DFT results

DFT (PBEsol) gives Mn5S4Se [R3m] a volumetric mass density of 3.745 g/cm³, a mean NN distance of 2.387 angstrom, an a-axis length of 3.920 angstrom, a c-axis lattice parameter of 48.17 angstrom and an average distance from the Mn site to its 4 nearest neighbors of 2.405 angstrom.